According to r²SCAN+rVV10 with HSE06 band edges, a BaSb2O6(10-12)/Y2MoO6(100) heterostructure has an Ev(BaSb2O6) - Ev(Y2MoO6) of -0.984 eV and an Ec(BaSb2O6) - Ec(Y2MoO6) of 0.550 eV.
According to r²SCAN+rVV10 with HSE06 band edges, R-3m SnSb2Te4(0001) on Pca21 ZrO2(100) has an Ev(SnSb2Te4) - Ev(ZrO2) of 3.44 eV and an Ec(SnSb2Te4) - Ec(ZrO2) of -1.84 eV.
According to r²SCAN+rVV10 with HSE06 band edges, I41/a SrMoO4(001) on Pm-3m LaAlO3(100) has an Ev(SrMoO4) - Ev(LaAlO3) of -1.90 eV and an Ec(SrMoO4) - Ec(LaAlO3) of -1.59 eV.
At the r²SCAN+rVV10 with HSE06 band edges level, an orthorhombic BaTiO3(100)/ZrOS(100) heterostructure, fit 2 shows an Ev(BaTiO3) - Ev(ZrOS) of -1.61 eV and an Ec(BaTiO3) - Ec(ZrOS) of -1.58 eV.